{"compound": "monoclinic InN₆Sc₅", "space_group": "C2/m", "method": "SevenNet-l3i5 (machine-learned potential)", "shear modulus (Hill average) [GPa]": 118.0, "Young's modulus (Hill average) [GPa]": 293.2}
{"compound": "tetragonal indium monotelluride", "space_group": "I4/mcm", "method": "PBEsol", "remark": "doubtful", "shear modulus (Hill average) [GPa]": 17.10, "Young's modulus (Hill average) [GPa]": 42.55, "elastic constant C11 [GPa]": 43.36, "elastic constant C12 [GPa]": 14.94, "elastic constant C13 [GPa]": 18.66, "elastic constant C33 [GPa]": 63.25}
{"compound": "monoclinic Ba₂Co₃O₆Sr", "space_group": "C2", "method": "rigid-ion Morse (force field)", "shear modulus (Hill average) [GPa]": 26.26, "Young's modulus (Hill average) [GPa]": 70.03, "highest zone-centre vibration of the computed cell [cm⁻¹]": 655.2, "energy of mixing from BaCoO2 and SrCoO2 in the P3121 structure [meV/atom]": -0.750, "Poisson's ratio (Hill average)": 0.334, "longitudinal speed of sound in a polycrystal [km/s]": 4.460}
{"compound": "tetragonal silver gallium telluride", "space_group": "I-42d", "method": "r2SCAN", "shear modulus (Hill average) [GPa]": 18.75, "Young's modulus (Hill average) [GPa]": 49.60, "elastic constant C11 [GPa]": 64.11, "elastic constant C12 [GPa]": 37.09, "elastic constant C13 [GPa]": 39.18, "elastic constant C33 [GPa]": 60.25}
{"compound": "orthorhombic Al₄AsP₂Sb", "space_group": "Pmm2", "method": "GFN1-xTB (tight binding)", "shear modulus (Hill average) [GPa]": 28.23, "Young's modulus (Hill average) [GPa]": 74.53, "highest zone-centre vibration of the computed cell [cm⁻¹]": 409.2, "Poisson's ratio (Hill average)": 0.320, "Vickers hardness (empirical estimate) [GPa]": 4.263, "longitudinal speed of sound in a polycrystal [km/s]": 5.580}
{"compound": "Ru2NbVO8", "space_group": "Immm", "method": "SevenNet-0 (machine-learned potential)", "shear modulus (Hill average) [GPa]": 64.31, "Young's modulus (Hill average) [GPa]": 173.5, "highest zone-centre vibration of the computed cell [cm⁻¹]": 662.0}
{"compound": "cubic rubidium cadmium bromide", "space_group": "Pm-3m", "method": "PET-OMat-S (machine-learned potential)", "shear modulus (Hill average) [GPa]": 10.20, "Young's modulus (Hill average) [GPa]": 26.94, "elastic constant C11 [GPa]": 44.32, "elastic constant C12 [GPa]": 15.31, "elastic constant C44 [GPa]": 8.04, "Poisson's ratio (Hill average)": 0.320}
{"compound": "monoclinic Co₂Fe₅NiPt₂", "space_group": "P2/m", "method": "MACE-MPA-0 (machine-learned potential)", "shear modulus (Hill average) [GPa]": 69.21, "Young's modulus (Hill average) [GPa]": 184.7, "Poisson's ratio (Hill average)": 0.334, "longitudinal speed of sound in a polycrystal [km/s]": 5.008, "transverse speed of sound in a polycrystal [km/s]": 2.499, "elastic Debye temperature [K]": 358.0}
{"compound": "trigonal Ge₃N₈Si₃", "space_group": "P31c", "method": "PBE", "shear modulus (Hill average) [GPa]": 110.1, "Young's modulus (Hill average) [GPa]": 277.1, "elastic constant C11 [GPa]": 335.4, "elastic constant C12 [GPa]": 124.9}
{"compound": "monoclinic Cd₂Mg₉O₁₂Zn", "space_group": "C2/m", "method": "MACE-MPA-0 (machine-learned potential)", "shear modulus (Hill average) [GPa]": 83.18, "Young's modulus (Hill average) [GPa]": 209.7, "highest zone-centre vibration of the computed cell [cm⁻¹]": 571.8, "energy of mixing from Mg3ZnO4 and Mg3CdO4 in the R-3m structure [meV/atom]": 9.552}
{"compound": "rhombohedral Al₃AsGa₂Sb₄", "space_group": "R3m", "method": "PBEsol", "shear modulus (Hill average) [GPa]": 31.30, "Young's modulus (Hill average) [GPa]": 79.10, "elastic constant C11 [GPa]": 102.7, "elastic constant C12 [GPa]": 34.53, "elastic constant C13 [GPa]": 29.29}
{"compound": "monoclinic MgO₁₂Si₄Zn₃", "space_group": "C2", "method": "MACE-MPA-0 (machine-learned potential)", "shear modulus (Hill average) [GPa]": 51.42, "Young's modulus (Hill average) [GPa]": 126.9, "highest zone-centre vibration of the computed cell [cm⁻¹]": 1033, "Poisson's ratio (Hill average)": 0.234, "longitudinal speed of sound in a polycrystal [km/s]": 6.285, "transverse speed of sound in a polycrystal [km/s]": 3.704}